Calculated properties

Calculations on B2 MgAg (Pm-3m) with PET-MAD-S 1.6 (machine-learned potential) yield a B<sub>0</sub> of 65 GPa. Measurements on it find a bulk modulus of 67.6 GPa (beta', single crystal, 150 K, from single-crystal elastic constants).